DFT results

Within EAM (force field), Fe₅Pt₂Pd₂Ni (space group P4mm) is found to have a volume of 12.7 Å³/atom. Within r²SCAN, the neutral H interstitial in MgCd₂HgS₄ (space group Pm) (calculated in a cell of 32 atoms) is found to have a largest shift of a host atom of 0.486 Å. Within r²SCAN, neutral Rh on the Ga site in Sc₂Rh₄ZnGa (space group P4/mmm) (32-atom cell, chemical potentials of the pure elements) is found to have a defect formation energy of 3.03 eV. a Nb₂Rh₅Pt₅(100) slab (space group C2/m) (10.4 Å slab) was studied in HISS (remark: doubtful: it includes the strain energy of another functional's geometry), where its surface energy equals 2.47 J/m2. The (11-20) surface of MgScIr2Ga2 (space group P-3m1) (8.7 Å film) was studied in GGA-PBEsol (remark: doubtful), where its density of states within about 0.2 eV of the Fermi level equals 0.441 states/eV per atom. BaO10 (space group P4/mmm) was studied in GAM, where its calculated band gap equals 0.00 eV. Within r²SCAN, a neutral W-on-Nb antisite (site 2 of 3) in Nb5W3 (space group P4/mmm) (32-atom cell) is found to have a mean outward shift of the defect site's first shell of neighbours of -0.014 Å and a largest shift of a host atom of 0.026 Å. Within r2SCAN-L, W substituting for Mo in MoCo4Pt (space group F-43m) (1 in 4) (remark: doubtful) is found to have a density of states within about 0.4 eV of the Fermi level of 1.273 states/eV per atom, a spin polarisation near the Fermi level of -48.67 %, a net spin moment of the cell of 19.49 μB and a largest spin moment on one atom of 1.388 μB. Cs₂Fe₂IBr₅ (space group Cm) was studied in HSE, where its net moment equals 0.80 μB/atom. Within HSE, a Sb dopant on an As site in Ga₄N₃As (space group Pm) (1/4 substitution) is found to have a calculated widest gap near the Fermi level of 0.434 eV and a calculated gap between filled and empty levels of 0.000 eV. Within GGA-PBEsol, a neutral missing Rb atom (16-fold site) in Rb₄Au₂O (space group C2/m) (35-atom cell, chemical potentials of the pure elements) is found to have a defect formation energy of 1.63 eV. an In₂AlNP₂(010) slab (space group Imm2) (3.9 Å slab) was studied in GGA-PBEsol, where its electron affinity equals 3.95 eV.